Simulation summary

HSE06 run on WAs2 (space group No. 12), Te substituting for As (6-fold site), substituted fraction x = 1/24 (remark: doubtful: it includes the strain energy of another functional's geometry) finished: ΔE_sub = 1.64 eV
r2SCAN+D3(BJ) run on Ag2RhCl6 (space group R-3), neutral Rh vacancy, 36-atom cell finished: mean outward NN displacement Δr around the defect = 0.261 Å, maximum host-atom displacement = 2.499 Å
HSE06 run on Ca3Pd9B2Ge (space group No. 147), La substituting for Ca (12-fold site), substituted fraction x = 1/9 finished: average DOS within approximately ±0.4 eV of the Fermi level = 0.276 states/eV per atom
r2SCAN run on Ba2PbPdO4 (space group No. 139) finished: volumetric mass density = 7.725 g/cm³, nearest-neighbor distance averaged over all atoms = 2.289 Å, unit cell dimension a = 6.242 Å, cell parameter along the c axis = 7.197 Å, mean interatomic distance between barium and its 4 nearest neighbouring atoms = 2.852 Å, mean interatomic distance between lead and its 4 nearest neighbouring atoms = 2.365 Å
SevenNet-0 (machine-learned potential) run on LaAu2Ag2 (space group I4/mmm) finished: volume = 22.7 Å^3/atom
MS-PBEl run on Ti5Rh3 (space group No. 193), Mo substituting for Ti (8-fold site), substituted fraction x = 1/20 finished: average DOS within approximately ±0.4 eV of the Fermi level = 1.030 states/eV per atom
PBEsol run on Nb3WMo2 (space group No. 65) finished: enthalpy of formation = -0.09 eV atom⁻¹
HSE06 run on ordered Sn0.2Ge0.8S0.4Te0.6 (11-20) (space group No. 160), thickness t = 8.1 Å finished: calculated energy gap = 1.32 eV
HSE06 run on Pb3SnS3Se (11-20) (space group No. 160), thickness t = 10.4 Å (remark: doubtful: the cell's symmetry or starting geometry may have kept it from a lower structure) finished: surface energy σ = 0.30 J m-2
HISS run on Mg2MnNi3 (space group P63/mmc), (10-10) surface, 8.4 Å film finished: calculated energy gap = 0.00 eV
HSE06 run on Ag2HgSnS2Se2 (space group No. 42), As substituting for S, x_As = 25% finished: calculated energy of the lowest unoccupied state relative to the highest occupied state = 0.000 eV
HSE06 run on NiNbP2 (10-10) (space group No. 194), thickness t = 11.6 Å finished: work function φ = 5.05 eV